First-principles data

Q: What does r2SCAN give for Ba3Ga2TiO8 (P-3m1)?
A: The bulk modulus B_0 is 114 GPa.

Task: estimate the r2SCAN result for AlTa2HfC2 (P6_3/mmc, #194).
Answer: bulk modulus B_0 216 GPa

Task: estimate the r2SCAN+rVV10 result for TlH3S2 (P-1, #2).
Answer: bulk modulus B_0 10 GPa

Q: What does r2SCAN+U give for CrHoTeO6 (P-31c, #163)?
A: The bulk modulus B_0 is 168 GPa.

Q: What does r2SCAN give for YAl11 (I41/amd)?
A: The bulk modulus B_0 is 83 GPa.

Q: What does r2SCAN+rVV10 give for SnSb3 (R-3m, #166)?
A: The bulk modulus B_0 is 34 GPa.

Task: estimate the r2SCAN result for Ga2AgMg2 (P4/mbm, #127).
Answer: bulk modulus B_0 65 GPa

Q: What does r2SCAN give for Mg5Ag6Ge (Immm)?
A: The bulk modulus B_0 is 73 GPa.

Q: What does r2SCAN+rVV10 give for AgTa2S4 (P3m1)?
A: The bulk modulus B_0 is 69 GPa.

Task: estimate the r2SCAN+U result for Ni2Fe3CrP6O24 (R3, #146).
Answer: bulk modulus B_0 143 GPa

Q: What does r2SCAN give for Al3Er2Si2 (C2/m, #12)?
A: The bulk modulus B_0 is 96 GPa.

Task: estimate the r2SCAN result for La4Pd5Cu2 (P2/m).
Answer: bulk modulus B_0 83 GPa

Q: What does r2SCAN give for Sc4C2Se (Cmcm, #63)?
A: The bulk modulus B_0 is 116 GPa.

Q: What does r2SCAN+rVV10 give for H3OCdCl3 (Pnma, #62)?
A: The bulk modulus B_0 is 16 GPa.

Q: What does r2SCAN give for VRh2Pd (P4/mmm)?
A: The bulk modulus B_0 is 238 GPa.

Task: estimate the r2SCAN result for IrBi3O7 (Cmcm, #63).
Answer: bulk modulus B_0 150 GPa